| Formula | Functional | Remark | Thermochemical threshold energy at 0 K [eV] |
|---|---|---|---|
| the gas-phase dissociative electron attachment e⁻ + P(NEtMe)2(OH) → P(NEtMe)(OH) + NEtMe⁻ | B2GP-PLYP-D3(BJ)//ωB97X-D3(BJ) | not checked against measurements | 2.44 |